crystal  system  functional  remark  result
clean NiSi(010) (Pnma setting, b the shortest axis)  surface Ni atom (bonded to 5 Si, and to N of the adsorbate; 1.7 Å below the adsorbate-free surface's top heavy atom) beside reacted NO (split into N (on Ni and Si) and O (on Si)), coverage 0.89 × 10¹⁴ cm⁻²  RPBE ΔSCF on r2SCAN+rVV10 geometries  its lab check passed, but had no case like this; the thin slab distorts; the surface is metastable, as it has a lower form; its calibration, in a metal, may not carry over; other products may be lower  core-level Ni 2p3/2 binding energy (from the Fermi level, calibrated to one measured line) 853.20 eV
bare Cu(111) versus amorphous SiO2 with 4.1 OH per nm²  initial uptake of trichloro(cyclopentadienyl)hafnium after the inhibitor acetylacetone (enol) (100 Pa; a layer with a one-molecule gap in each cell wherever it stays), precursor at 10 Pa  transition-state theory on rev-vdW-DF2//r2SCAN+rVV10 (no better than guessing on published processes)  this method missed its lab check on sticking probabilities; first steps on ideal surfaces, not a film's selectivity; one patch of a glass that a learned potential made; the limits are for a further step that takes 1 s or no time; the slab has a lower form; this approach missed its lab check on selectivity; uptake on Cu(111) is rough; uptake on SiO2 may be too low  lower limit of log10 of the uptake rate on Cu(111) over that on SiO2 (150 °C) -7.4; lower limit of log10 of the uptake rate on Cu(111) over that on SiO2 (250 °C) -8.1; lower limit of log10 of the uptake rate on Cu(111) over that on SiO2 (350 °C) -8.6; upper limit of log10 of the uptake rate on Cu(111) over that on SiO2 (150 °C) 2.1; upper limit of log10 of the uptake rate on Cu(111) over that on SiO2 (250 °C) 2.4; upper limit of log10 of the uptake rate on Cu(111) over that on SiO2 (350 °C) 2.3